DFT results

Be2Si2As3P (C2); DFT-r2SCAN; hole effective mass (harmonic mean over directions): 0.248 m0; Hill shear modulus: 66.91 GPa; polycrystalline Young's modulus (Hill): 160.0 GPa; BeSiP2–BeSiAs2 mixing energy (I-42d endmembers as reference): 3.888 meV/atom; Poisson's ratio (Voigt–Reuss–Hill average): 0.196; polycrystalline longitudinal sound velocity: 6.882 km/s
Fr4OCl2 (I4/mmm); HISS (remark: doubtful); hole effective mass (harmonic mean over directions): 0.853 m0
CuBiO3 (P2_1/c); r2SCAN+D3(BJ)-ATM; hole effective mass (harmonic mean over directions): 1.510 m0
Hf2PtS3Se3 (Cm), freestanding sheet, 2L; rVV10; hole effective mass (harmonic mean over directions): 0.272 m0
Hg2Mg5CdTe8 (Pm); DFT-r2SCAN; hole effective mass (harmonic mean over directions): 0.241 m0; HgCd3Te4–HgMg3Te4 mixing energy (R3m endmembers as reference): 0.728 meV/atom
Fr2MgS2 (Ibam); DFT-r2SCAN; hole effective mass (harmonic mean over directions): 1.553 m0
CaMnOS (Cmc2_1); r2SCAN+rVV10 (remark: not the ground state); hole effective mass (harmonic mean over directions): 1.393 m0; maximum local spin moment: 4.074 μB
W2SeTe3 (Pmc2_1); rVV10 (remark: doubtful); hole effective mass (harmonic mean over directions): 1.247 m0
NbSe2Br2 (C2/m), freestanding sheet, layer count 1; HSE06+D3 (remark: doubtful); hole effective mass (harmonic mean over directions): 3.054 m0
Zr3SnO8 (Immm); DFT-PBEsol; hole effective mass (harmonic mean over directions): 1.855 m0; SnO2–ZrO2 mixing energy (P42/mnm endmembers as reference): 19.69 meV/atom
SnSe (P2_1/m), freestanding sheet, 4L; DFT-r2SCAN (remark: doubtful: the cells may differ in a second way, such as a distortion that only some of them made, so their differences needn't come from the stated change); hole effective mass (harmonic mean over directions): 0.155 m0
As2OSe2 (C2/m); r2SCAN+rVV10 (remark: doubtful); hole effective mass (harmonic mean over directions): 0.628 m0
Cs4H2FBr (Pmmm); rMS-RPBEl (remark: doubtful); hole effective mass (harmonic mean over directions): 1.016 m0
Y3GaCu4O8 (C2/m); DFT-r2SCAN (remark: doubtful); hole effective mass (harmonic mean over directions): 3.658 m0
LiScI4 (C2/m); LDA (VWN) (remark: doubtful); hole effective mass (harmonic mean over directions): 0.910 m0
MgCdHf2Ti2O10 (Cm); DFT-r2SCAN (remark: doubtful); hole effective mass (harmonic mean over directions): 5.112 m0
Mg2GeSe4 (I-42m); LAK; hole effective mass (harmonic mean over directions): 1.448 m0
In2TaNbO8 (P2); DFT-PBEsol; hole effective mass (harmonic mean over directions): 1.978 m0; Hill shear modulus: 68.29 GPa; polycrystalline Young's modulus (Hill): 181.6 GPa; highest phonon frequency at q = 0 for the cell used in the calculation: 798.6 cm-1; InTaO4–InNbO4 mixing energy (P2/c endmembers as reference): -0.050 meV/atom; Poisson's ratio (Voigt–Reuss–Hill average): 0.330
Al6PAs5 (C2); TASK; hole effective mass (harmonic mean over directions): 0.320 m0
InAl4As3Sb2 (Cm); SCAN; hole effective mass (harmonic mean over directions): 0.195 m0
CdPSe2S (C2/m), freestanding sheet, 2L; rVV10; hole effective mass (harmonic mean over directions): 0.581 m0
SnPbHgO2Cl2 (Cm); revTPSS; hole effective mass (harmonic mean over directions): 1.200 m0
Ca2MoO5 (C2); HSEsol (remark: doubtful); hole effective mass (harmonic mean over directions): 2.258 m0
Mg2Ta4Se3S5 (Pm); DFT-PBEsol (remark: doubtful: the gap is so narrow that the bands may be inverted); hole effective mass (harmonic mean over directions): 0.612 m0